Simulation summary

Within PBEsol, trigonal In3GaB2P6 in P3m1 is found to have a volume per atom of 19.6 Å^3/atom.
Within r2SCAN, ZnIn4N4S in R3m is found to have a volume per atom of 16.3 Å^3/atom.
tetragonal AgGaSn2 in P4/mmm was studied in HSE06, where its DOS within ~0.2 eV of EF equals 0.296 states/eV per atom.
Within PBEsol, monoclinic MgAgInGa in Cm is found to have a lowest ω_opt(Γ) (< 0 if imaginary) of 85.53 cm^-1, an electron-phonon interaction constant lambda of 0.474 and an electron mean free path at 300 K of 11.34 nm.